{"compound": "triclinic C8H6N2O2S4", "space_group": "P-1", "system": "at 1 GPa", "method": "r2SCAN+rVV10", "calculated minimum direct band gap [eV]": 1.321}
{"compound": "monoclinic Pb3S2Br2", "space_group": "C2/m", "method": "DFT-HSE06", "calculated minimum direct band gap [eV]": 1.912}
{"compound": "monoclinic copper silver tin antimonide Cu3Ag3Sn2Sb2", "space_group": "Pm", "method": "r2SCAN+SOC", "cell volume per atom [A^3/atom]": 19.5}
{"compound": "monoclinic Cr-Ru-Rh compound CrRu2Rh6", "space_group": "C2/m", "system": "+2.4% equibiaxial strain in (001), other strain components zero", "method": "DFT-HSE06", "D(E) averaged from about 0.2 eV below to about 0.2 eV above E_F [states/eV per atom]": 0.795, "strain energy [meV/atom]": 31.79, "average in-plane stress (σ_xx + σ_yy)/2 (tensile > 0) [GPa]": 14.93}
{"compound": "hexagonal Mn-Fe compound MnFe3", "space_group": "P6_3/mmc", "method": "r2SCAN+SOC", "D(E) averaged from about 0.2 eV below to about 0.2 eV above E_F [states/eV per atom]": 0.993, "maximum atom-resolved spin moment [Bohr magnetons]": 3.116, "maximum magnitude of the site-projected orbital moment [Bohr magnetons]": 0.038}
{"compound": "monoclinic strontium zirconium iridium oxide Sr2ZrIrO6", "space_group": "C2/m", "system": "at 4 GPa", "method": "DFT-HSE06", "maximum atom-resolved spin moment [Bohr magnetons]": 0.577}
{"compound": "rhombohedral Mg-Pt-Pd-Cu compound Mg4Pt2PdCu", "space_group": "R-3m", "method": "DFT-r2SCAN", "density [g/cm^3]": 8.831, "mean NN distance [Å]": 2.704, "a-axis length [Å]": 4.435, "c-axis length [Å]": 21.77, "mean Cu-site bond distance (CN = 8) [Å]": 2.718}
{"compound": "monoclinic Ca2Si3O8", "space_group": "C2/m", "method": "DFT (LDA)", "remark": "doubtful: it includes the strain energy of another functional's geometry", "ΔH_f [eV per atom]": -3.29}
{"compound": "cubic Cr-Mn-Pt compound CrMn2Pt", "space_group": "Fm-3m", "method": "PET-OMat-S (machine-learned potential)", "modulus of rigidity (Hill average) [GPa]": 28.74, "polycrystalline Young's modulus (Hill) [GPa]": 80.79, "elastic modulus C11 [GPa]": 144.7, "elastic modulus C12 [GPa]": 142.1, "elastic modulus C44 [GPa]": 89.64, "Poisson's ratio (Voigt–Reuss–Hill average)": 0.406}
{"compound": "triclinic C7H3ClN2O2", "space_group": "P-1", "system": "at 3 GPa", "method": "DD-PBE0", "calculated band gap [eV]": 4.68}
{"compound": "TiIrCuIn", "space_group": "F-43m", "method": "DFT-PBEsol", "ΔH_f [eV per atom]": -0.34}
{"compound": "trigonal lead tantalum tin oxide Pb3TaSn2O9", "space_group": "P-3m1", "method": "DFT-r2SCAN", "D(E) averaged from about 0.4 eV below to about 0.4 eV above E_F [states/eV per atom]": 0.268}